Sc<sub>2</sub>InYN<sub>4</sub> (No. 65) | PBE | crystallographic density D<sub>x</sub>: 5.688 g/cm³ | average nearest-neighbor distance: 2.324 Å | lattice constant a: 6.536 Å | cell parameter along the b axis: 9.429 Å | lattice constant c: 3.313 Å | average Y-site bond length (6 nearest neighbors): 2.336 Å
NbWSe<sub>4</sub> (No. 187) | rev-vdW-DF2 | crystallographic density D<sub>x</sub>: 7.722 g/cm³ | average nearest-neighbor distance: 2.576 Å | lattice constant a: 3.374 Å | lattice constant c: 12.93 Å | average Se-site bond length (3 nearest neighbors): 2.576 Å
ordered CdS<sub>0.5</sub>Se<sub>0.5</sub> (No. 38) | rev-vdW-DF2 | crystallographic density D<sub>x</sub>: 5.939 g/cm³ | average nearest-neighbor distance: 2.689 Å | lattice constant a: 3.895 Å | cell parameter along the b axis: 3.830 Å | lattice constant c: 12.59 Å | average Cd-site bond length (5 nearest neighbors): 2.750 Å
Hf<sub>2</sub>V<sub>2</sub>WMo (No. 12) | PBE | crystallographic density D<sub>x</sub>: 11.85 g/cm³ | average nearest-neighbor distance: 2.768 Å | lattice constant a: 9.031 Å | cell parameter along the b axis: 5.296 Å | lattice constant c: 5.267 Å | angle β between the conventional lattice vectors a and c: 124.8 °
Sc₄SSeTe₄ (C2/m, #12) | PBE+D3(BJ) | crystallographic density D<sub>x</sub>: 5.306 g/cm³ | average nearest-neighbor distance: 2.768 Å | lattice constant a: 19.34 Å | cell parameter along the b axis: 3.881 Å | lattice constant c: 6.727 Å | angle β between the conventional lattice vectors a and c: 96.58 °
ZnCd<sub>3</sub>Se<sub>2</sub>Te<sub>2</sub> (No. 156) | PBE | crystallographic density D<sub>x</sub>: 5.393 g/cm³ | average nearest-neighbor distance: 2.703 Å | lattice constant a: 4.447 Å | lattice constant c: 14.66 Å | average Zn-site bond length (4 nearest neighbors): 2.657 Å
GeTaCSn (No. 156) | PBEsol | crystallographic density D<sub>x</sub>: 8.911 g/cm³ | average nearest-neighbor distance: 2.264 Å | lattice constant a: 3.310 Å | lattice constant c: 15.10 Å | average first-shell bond length around the Ta site: 2.526 Å
YNbCS (No. 160) | r2SCAN | crystallographic density D<sub>x</sub>: 5.894 g/cm³ | average nearest-neighbor distance: 2.390 Å | lattice constant a: 3.456 Å | lattice constant c: 18.45 Å | average Y-site bond length (3 nearest neighbors): 2.451 Å